First-principles data

| Crystal | Space group | System | Functional | Average nearest-neighbor outward relaxation at the defect site [Å] | Displacement d_max of the most displaced host atom [Å] |
|---|---|---|---|---|---|
| Y2ZrO5 | C2/c | neutral oxygen vacancy (V(O)) (site 3 of 3), 32-atom cell | HSE06 hybrid DFT | 0.034 | 0.053 |
| Li2FeAlO4 | Pmn21 | neutral Fe-on-Al antisite, 32-atom cell | DFT (PBEsol) | 0.105 | 0.119 |
| LaIr3Ni2 | P6/mmm | neutral lanthanum-on-nickel antisite defect (La(Ni)), 36-atom cell | r2SCAN meta-GGA | 0.162 | 0.188 |
| ZrNi5As | P4/mmm | neutral Ni-on-Zr antisite, 28-atom cell | r2SCAN meta-GGA | -0.085 | 0.095 |
| BeHgGeSe4 | I-4 | neutral germanium-on-beryllium antisite defect (Ge(Be)), 35-atom cell | r2SCAN meta-GGA | 0.377 | 0.657 |
| Mg2Zn2Se3Te | Cm | neutral magnesium vacancy (V(Mg)) (site 1 of 2), 32-atom cell | r2SCAN meta-GGA | -0.116 | 0.158 |
| Ba2AuIn4Ge3 | P-4m2 | neutral germanium vacancy (V(Ge)) (4-fold site), 30-atom cell | r2SCAN meta-GGA | -0.106 | 0.113 |
| FeCoNi2 | P-3m1 | neutral iron-on-cobalt antisite defect (Fe(Co)), 36-atom cell | r2SCAN meta-GGA | 0.019 | 0.033 |
| NaLi2Sb | Fm-3m | neutral antimony vacancy (V(Sb)), 32-atom cell | r2SCAN meta-GGA | 0.045 | 0.045 |
| InGa7Te2Se6 | P1 | neutral Ga vacancy (site 1 of 7), 32-atom cell | rVV10 | 0.094 | 0.905 |
| SrMg6La5 | C2/m | neutral lanthanum vacancy (V(La)) (site 2 of 3), 24-atom cell | r2SCAN meta-GGA | -0.487 | 0.533 |
| Pd6Ag2Ge | P-62m | neutral germanium-on-silver antisite defect (Ge(Ag)), 27-atom cell | r2SCAN meta-GGA | -0.065 | 0.135 |